First-principles data

Compound, Symmetry, Theory, "Speed of sound (shear waves, polycrystal) [km/s]", Elastic-constant Debye temperature TD [K]
Zn4HgSe4Te, Imm2, PBE, 1.977, 221.8